First-principles data

According to LAK, ordered Na0.5K0.5TlBr2 (Cmmm, orthorhombic) has an energy of mixing from NaTl3Br4 and NaK3Br4 in the Cmmm structure of 12.77 meV/atom.